Computed values

| Formula | Symmetry | Case | Theory | Remark | Result |
|---|---|---|---|---|---|
| monoclinic Lu$_{3}$InC$_{2}$F$_{4}$ | Cm, #8 | - | r2SCAN | doubtful: two programs disagree under PBEsol | volume 13.8 Å³ per atom |
| orthorhombic CaHfNb$_{2}$B$_{8}$ | Immm, #71 | - | BEEF-vdW | - | volume 9.9 Å³ per atom |
| Ta2Si3C4Ge | I-4m2 | -4.5% biaxial strain in the (110) plane | r2SCAN | without LO-TO splitting | highest-frequency Γ mode without LO–TO splitting 728 cm⁻¹ |
| K2CsOBr | P4/mmm | - | HSE06 | - | calculated energy gap 1.56 eV |
| tetragonal CsMg$_{2}$GaSe$_{4}$ | I$\bar{4}$2m, #121 | - | r2SCAN+D3(BJ)-ATM | - | m$_{h}$* (harmonic average over directions) 0.766 m_0 |
| hexagonal manganese diphosphide (MnP$_{2}$) | P6/mmm, #191 | - | PBEsol | not the ground state | net spin moment 0.00 μB per atom |
| monoclinic BeZnSi$_{2}$Sb$_{2}$P$_{2}$ | C2, #5 | - | PBEsol | - | bulk elastic modulus 74 GPa |
| SrMgCu2Ag2 | P-3m1 | - | PBEsol | - | volume 20.0 Å³ per atom |
| cubic MgZrIrIn | F$\bar{4}$3m, #216 | +1.5% uniaxial deformation along [110] | HSE06 | - | calculated lowest direct bandgap 1.811 eV |
| tetragonal Cs$_{2}$TlCl$_{5}$ | I4mm, #107 | - | r2SCAN+D4 | - | static dielectric constant 6.2 |
| rhombohedral SrZrN$_{2}$ | R$\bar{3}$m, #166 | (0001)-plane biaxial strain: +1.2% | vdW-DF2 | - | calculated lowest direct bandgap 0.914 eV |
| tetragonal PdNi$_{2}$Sn | P4/mmm, #123 | - | HSE06 | - | bulk elastic modulus 173 GPa |
| Y2SiSe | I41/amd | - | PBEsol | doubtful | electrical resistivity at 300 K 34.5 μΩ cm |
| monoclinic CaPb$_{2}$Br$_{6}$ | C2/m, #12 | - | r2SCAN | - | calculated energy gap 3.67 eV |
| tetragonal CaMgZn$_{2}$In | I$\bar{4}$m2, #119 | - | PBEsol | - | min. optical phonon freq. at Γ (imag. as negative) 89.61 cm⁻¹ |
| trigonal HfTiN | P3m1, #156 | - | PET-OMat-S (machine-learned potential) | - | isotropic shear modulus μ (Hill approximation) 77.65 GPa; Young's modulus (Voigt–Reuss–Hill average) 200.6 GPa; C$_{11}$ 319.6 GPa; C$_{12}$ 78.28 GPa; C$_{13}$ 82.30 GPa; C$_{33}$ 320.1 GPa |
| orthorhombic barium zincate (BaZnO$_{2}$) | Cmcm, #63 | at 10 GPa | r2SCAN | - | calculated energy gap 3.09 eV |
| rhombohedral CsSbSTe | R3m, #160 | - | PBEsol+D3(BJ) | - | CBM effective mass 0.16 m_0 |
| Rb2NaInBr4 | P2/m | - | LDA | - | E$_{f}$ -1.62 eV atom⁻¹ |
| AgY2AsTe2 | I-4m2 | - | LDA | - | calculated lowest direct bandgap 1.175 eV |
| monoclinic ordered Al$_{0.75}$In$_{0.25}$P | Cm, #8 | - | r2SCAN | - | isotropic shear modulus μ (Hill approximation) 45.64 GPa; Young's modulus (Voigt–Reuss–Hill average) 116.0 GPa; max. Γ phonon freq. (computed cell) 437.0 cm⁻¹; enthalpy of mixing ΔH$_{mix}$ from the P63mc end members InP and AlP 17.30 meV per atom; Poisson's ratio ν$_{H}$ in the Hill approximation 0.271; estimated Vickers hardness (empirical correlation) 6.892 GPa |
| cubic IrAu$_{3}$ | Pm$\bar{3}$m, #221 | - | HSE06 | doubtful | mean density of states in a window of roughly ±0.2 eV centred on E$_{F}$ 0.660 states/eV per atom |
| trigonal NiPd$_{3}$In$_{2}$ | P$\bar{3}$m1, #164 | - | HISS | - | mean density of states in a window of roughly ±0.2 eV centred on E$_{F}$ 0.306 states/eV per atom |
| tetragonal AgAuAl$_{2}$S$_{4}$ | I$\bar{4}$, #82 | - | PET-MAD-S 1.6+D3(BJ) (machine-learned potential) | - | max. Γ phonon freq. (computed cell) 443.0 cm⁻¹ |